HSE06 + spin-orbit coupling predicts that holes in CdGeN2 in I-42d has a thermoelectric power (TEP) at 900 K with doping of 1e+19 per cubic centimetre of 640 uV/K and a thermoelectric power (TEP) at 900 K with doping of 1e+21 per cubic centimetre of 247 uV/K.